DFT results

rhombohedral Sb$_2$Te$_3$ (R-3m), point defect Be$_\text{Sb}$, in the growth that favours it most, with chemical potentials relative to the elements of -0.92 eV for Be and -0.33 eV for Sb
functional: r2SCAN+rVV10 with HSE06 band edges
remark: an unsure finite-size correction; not checked against measurements
defect formation energy of the -1 charge state for E$_F$ at the valence band edge: 0.76 eV
defect formation energy at mid-gap: 0.55 eV